Relaxed structures from a DFT study of the aqueous equilibrium [Sn(H3SiO4)(OH)3(H2O)2] + H4SiO4 ⇌ [Sn(H3SiO4)2(OH)2(H2O)2] + H2O; ligand, in any protonation state: silicate

They can include metastable forms and fragments. Learned potentials proposed many of the starting structures.

A dissolved species (12 H, 12 O, 2 Si and 1 Sn atoms, singlet), relaxed in B3LYP-D4 in a continuum of water:
27
pbc="F F F"
Sn -0.955 0.544 -0.837
O -1.292 -1.2 0.139
Si -0.419 -2.465 0.608
O 0.717 -2.649 -0.595
O -1.317 -3.827 0.777
O 0.281 -2.331 2.074
O 0.786 0.927 0.144
Si 1.099 1.321 1.677
O 1.609 0.022 2.569
O -0.256 1.865 2.413
O 2.348 2.382 1.788
O -2.071 1.661 0.442
O -2.394 0.392 -2.227
O -0.283 2.342 -2.02
O 0.379 -0.601 -2.24
H 0.667 2.544 -1.955
H 2.554 -0.193 2.559
H -2.363 2.496 0.045
H 1.184 -0.118 -2.497
H 1.429 -3.3 -0.504
H -2.101 -0.161 -2.969
H 2.325 3.179 1.238
H -1.842 -4.122 0.019
H -1.044 1.897 1.804
H 0.778 -1.506 2.283
H -0.503 2.327 -2.969
H 0.682 -1.426 -1.766

A dissolved species (12 H, 12 O, 2 Si and 1 Sn atoms, singlet), relaxed in B3LYP-D4 in a continuum of water:
27
pbc="F F F"
Sn -0.113 -0.037 -1.225
O 1.575 -0.267 -0.147
Si 1.831 -0.777 1.371
O 0.702 -1.911 1.756
O 3.346 -1.388 1.55
O 1.827 0.438 2.469
O -0.834 1.433 -0.024
Si -1.719 1.444 1.318
O -2.737 2.725 1.444
O -2.597 0.064 1.457
O -0.664 1.624 2.581
O -1.129 -1.511 -0.219
O -1.309 0.234 -2.81
O 1.115 1.49 -2.274
O 0.896 -1.574 -2.534
H -0.04 -1.97 1.104
H 3.601 -2.13 0.983
H 0.971 0.913 2.572
H -3.528 2.738 0.884
H -2.235 -0.678 0.913
H -1.022 1.659 3.482
H -1.456 -2.222 -0.792
H -2.183 -0.153 -2.635
H 1.007 1.544 -3.24
H 2.072 1.434 -2.102
H 1.855 -1.663 -2.391
H 0.766 -1.46 -3.492

A dissolved species (12 H, 12 O, 2 Si and 1 Sn atoms, singlet), relaxed in B3LYP-D4 in a continuum of water:
27
pbc="F F F"
Sn -0.69 -0.309 0.937
O 1.11 0.451 1.459
Si 2.236 1.232 0.595
O 3.236 2.113 1.556
O 3.288 0.225 -0.156
O 1.489 2.211 -0.5
O 0 -1.626 -0.437
Si 0.364 -1.537 -2
O -0.484 -0.341 -2.739
O 0.112 -2.935 -2.821
O 1.995 -1.274 -2.093
O -1.011 1.113 -0.499
O -0.89 -1.671 2.385
O -1.642 1.143 2.389
O -2.8 -0.947 0.44
H 2.83 2.772 2.138
H 2.902 -0.345 -0.86
H 0.528 2.008 -0.609
H -0.794 0.346 -2.099
H -0.803 -3.209 -2.984
H 2.395 -1.154 -2.968
H -1.799 1.66 -0.347
H -0.632 -1.303 3.245
H -2.508 0.869 2.741
H -1.761 2.049 2.052
H -3.342 -0.284 -0.022
H -3.328 -1.259 1.196

A dissolved species with 12 outer waters (36 H, 24 O, 2 Si and 1 Sn atoms, singlet), relaxed in B3LYP-D4 in a continuum of water:
63
pbc="F F F"
Sn -1.003 -0.018 -0.334
O -1.366 -1.811 0.548
Si -0.393 -2.975 1.096
O 0.926 -3.013 0.09
O -1.183 -4.407 1.098
O 0.105 -2.799 2.649
O 0.656 0.262 0.839
Si 0.844 0.763 2.361
O 1.498 -0.427 3.291
O -0.602 1.156 3.025
O 1.886 2.043 2.382
O -2.216 0.989 0.94
O -2.41 -0.258 -1.792
O -0.334 1.815 -1.3
O 0.494 -1 -1.619
H 0.544 2.176 -0.994
H 2.405 -0.69 2.985
H -2.565 1.823 0.548
H 0.191 -1.154 -2.554
H 1.817 -3.176 0.501
H -2.02 -0.638 -2.603
H 1.968 2.5 1.513
H -1.894 -4.51 0.411
H -1.337 1.168 2.337
H 0.614 -1.996 2.899
H -0.39 1.868 -2.294
H 0.768 -1.852 -1.183
O 3.277 -3.437 1.334
H 3.994 -3.753 0.763
H 3.607 -2.593 1.712
O 2.014 2.757 -0.332
H 2.42 3.539 -0.738
H 2.624 2.005 -0.507
O -3.139 -4.607 -0.757
H -2.791 -4.881 -1.619
H -3.535 -3.71 -0.911
O 3.102 0.209 -0.297
H 3.196 -0.33 -1.096
H 2.16 0.093 -0.008
O 3.963 -0.84 2.129
H 4.357 -0.076 2.61
H 3.788 -0.493 1.223
O -4.25 -2.13 -1.062
H -4.963 -2.081 -1.715
H -3.594 -1.437 -1.336
O -0.774 3.673 4.235
H -0.127 4.214 3.759
H -0.709 2.788 3.811
O -0.831 1.86 -3.922
H -0.501 2.564 -4.502
H -1.783 2.061 -3.748
O -3.31 2.052 -2.788
H -4.164 1.945 -3.232
H -3.079 1.157 -2.409
O -0.659 -0.887 -4.004
H -0.638 0.079 -4.194
H -0.499 -1.345 -4.843
O 4.46 1.57 3.392
H 3.577 1.846 3.056
H 5.09 2.174 2.971
O -3.298 3.261 -0.289
H -2.654 3.985 -0.311
H -3.334 2.927 -1.216
